Simulation summary

Crystal; System; Functional; Remark; Reaction barrier with respect to the adsorbed initial state [eV]; Transition-state energy relative to the separated reactants [eV]; Backward activation energy from the adsorbed product complex [eV]; Overall activation energy (maximum energy increase from any state to any later state, including desorption) [eV]
(0001) surface of β-Si3N4 covered with NH2 (6.0 nm⁻²) and NH (6.0 nm⁻²); reaction N-H* + Si3H8 → N-SiH2(SiH3)* + SiH4 (first ligand exchange), 1.50 nm² cell; HSE06-D3(BJ)//r2SCAN+rVV10; "r2SCAN+rVV10 missed its lab check on barriers; a higher saddle may lie on the way; the saddle covers only part of the step"; 1.14; 0.54; 1.51; 1.14